Calculated properties

compound  space group  case  functional  result  observed
NbNaO3  #99  -  M06-SX  onset of strong absorption (10 per μm) 4.789 eV; reflectance at 589 nm 12.27 %; refractive index at 589 nm 2.078; extinction coefficient at 589 nm 0.000; refractive index at 193 nm 2.906; extinction coefficient at 193 nm 1.040  -
OsCs2O2F4  #12  -  r2SCANh  calculated band gap 2.71 eV  -
CoNi  Pm-3m  -  r²SCAN  density of states within about 0.2 eV of the Fermi level 1.118 states/eV per atom; mean Fermi velocity 3.715 10⁵ m/s; spin polarisation near the Fermi level -74.13 %; largest spin moment on one atom 2.017 μB  CoNi (Fm-3m): ordered moment 1.8 μB (for Co, neutron diffraction)
CuAu2SbSe4  #121  at 0.5 GPa  r²SCAN  lattice constant a 5.803 Å; lattice constant c 12.01 Å; density 7.352 g/cm³; mean distance to the nearest neighbour 2.470 Å; shortest distance from Cu to its first shell of neighbours 2.394 Å; longest distance from Cu to its first shell of neighbours 2.394 Å  -
Ru4La4Si3Ge  #107  -  r2SCAN+SOC  density of states within about 0.4 eV of the Fermi level 0.658 states/eV per atom  -
GeSi3C6  #8  at 15 GPa  DFT-LDA  density of states within about 0.2 eV of the Fermi level 0.162 states/eV per atom  -
ZnO  F-43m  -1.6% uniaxial strain along [110]  CHGNet 0.3.0 (machine-learned potential)  energy relative to the unstrained cell 0.921 meV/atom; uniaxial stress, positive in tension -1.543 GPa  -
NiPt2Mg  #65  +2.25% shear strain between [010] and [100]  r2SCAN+SOC  density of states within about 0.2 eV of the Fermi level 0.641 states/eV per atom; largest spin moment on one atom 0.829 μB; largest orbital moment on one atom, in size 0.036 μB  -
LaBaS2F  #129  +0.5% biaxial strain in the (100) plane  HSE  calculated band gap 1.32 eV  -
Ta2CuPdAl2  C2/m  -  SevenNet-0 (machine-learned potential)  bulk modulus 161 GPa  -
PtRu3  #221  -  GGA-PBEsol  volume 13.7 Å³/atom  -
TiTaN  #129  -  HSE  formation energy -0.85 eV/atom  -